Computed values

PBEsol run on (100)-oriented orthorhombic CrTiO4 surface in Pmn21, film thickness 7.3 Å finished: average nearest-neighbor distance = 1.779 angstrom, slab thickness between the outermost nuclei = 8.123 angstrom, min. internuclear distance = 1.573 angstrom
r²SCAN run on (11-20)-oriented trigonal ordered Mg0.5Cd0.5Te surface in P3m1, film thickness 9.2 Å finished: calculated minimum direct band gap = 2.532 eV
PBE+D3(BJ) run on (11-20)-oriented trigonal ZnMg2STe2 surface in P3m1, film thickness 6.5 Å (remark: doubtful: it includes the strain energy of another functional's geometry) finished: γ_surf = 0.44 J/m²
vdW-DF-C09 run on delta-WN (remark: doubtful: it includes the strain energy of another functional's geometry) finished: ΔHf = -0.56 eV/atom [experiment: formation enthalpy -24.5 kJ/mol (δ, WC-type, 298 K)]
PBE run on (100)-oriented orthorhombic AlY2Si2 surface in Immm, film thickness 6.1 Å finished: work function φ = 3.61 eV
LDA run on (001)-oriented ZrSi2-type HfGe2 surface, film thickness 3.7 Å finished: average nearest-neighbor distance = 2.587 angstrom, slab thickness between the outermost nuclei = 2.295 angstrom, min. internuclear distance = 2.484 angstrom
PBE run on SbIn2Bi3 in P-6m2, Si substituting for In, 1 in 8 finished: N(E) within ~0.4 eV of EF = 0.574 states/eV per atom
r2SCAN+D3(BJ) run on triclinic Cd3Br4Cl2 in P-1 finished: average volume per atom = 27.7 Å^3/atom
LDA run on monoclinic Zn4LaNaP4 in P2/m finished: calculated energy gap = 0.27 eV
optB88-vdW run on monoclinic HfS3 in P21/m, two-dimensional (2D) nanosheet, 1 monolayer finished: direction-averaged hole mass mh (harmonic mean) = 0.459 m_e
r²SCAN run on (100)-oriented orthorhombic NbTiO4 surface in Cmmm, film thickness 9.9 Å finished: γ_surf = 1.01 J/m²
HSE06@PBE run on (001)-oriented monoclinic HfO2 surface, film thickness 7.9 Å finished: E_vac − E_VBM = 8.43 eV
PBE run on tetragonal SiZrO4 in I-4m2, Ti at the Zr position, -3.6% biaxial strain in the (001) plane (indexed on the ordered cell), 1 in 5 finished: lattice parameter a = 3.618 angstrom, c-axis length = 10.14 angstrom, doped-site bond distance d_avg, averaged over the 4 nearest neighbours = 1.871 angstrom, ΔV_atom/V_atom = -1.640 %
PBEsol run on FeTi2P2Cl2 in Cm (remark: doubtful; without LO-TO splitting) finished: highest phonon wavenumber at q = 0 (without LO–TO splitting) = 436 cm^-1
PBE run on bcc Fe in Im-3m, (110) surface, 8.0 Å film finished: γ_surf = 2.45 J/m² [experiment: Fe (Im-3m): mean surface energy 2.1 J/m² (generally measured just below the melting point)]
PBE run on (11-20)-oriented rhombohedral CuLiHBr surface in R3m, film thickness 5.6 Å finished: electron affinity (EA) = 2.76 eV
PBEsol run on orthorhombic ordered Sn0.5Ge0.5O2 in Cmmm, vanadium at the Sn position, 1 in every 4 substituted finished: net spin magnetic moment per cell = 1 μ_B, largest atomic spin magnetic moment = 0.939 μ_B
PET-OMAD-S (machine-learned potential) run on hexagonal TiWSi2 in P-6m2 finished: ΔHf = -0.35 eV/atom
PBEsol run on SnGeSi in P3m1, (11-20) surface, 4.2 Å film, hydrogen-capped finished: E_vac − E_VBM = 4.94 eV
PBEsol run on monoclinic Ni3CoSi2 in P21/m finished: min. internuclear distance = 2.275 angstrom
r²SCAN run on SrCaTiSnO6 in Pmmm (remark: doubtful: it includes the strain energy of another functional's geometry) finished: formation energy referenced to the P4/mmm phases of Sr2TiSnO6 and Ca2TiSnO6 = 1.137 meV per atom
PBEsol run on Cs2AgYCl6 in Fm-3m finished: lattice parameter a = 10.57 angstrom [experiment: a = 10.698 Å (cubic elpasolite (K2NaAlF6 type))]
PBEsol run on tetragonal WPbS4 in I41/a finished: lattice parameter a = 6.159 angstrom, c-axis length = 15.51 angstrom, crystal density = 5.863 g/cm^3, average nearest-neighbor distance = 2.322 angstrom, min. internuclear distance = 2.198 angstrom
PBE run on TiV4Si3 in I4/mcm finished: average volume per atom = 13.4 Å^3/atom